{"compound": "cubic scandium sesquioxide", "space_group": "Ia-3, cubic", "system": "vacancy on the Sc sublattice (VSc), Sc site with O coordination number 6 and average bond distance 2.12 Å, supercell moment 0 μB for charge -1, 1 μB for charge -2, metastable atomic arrangement for charge -2", "method": "r²SCAN", "remark": "one charge is never the lowest (negative U); this method missed its lab check", "(2−/1−) charge transition level above the VBM [eV]": 1.03, "(2−/1−) charge transition level below the CBM [eV]": 3.41}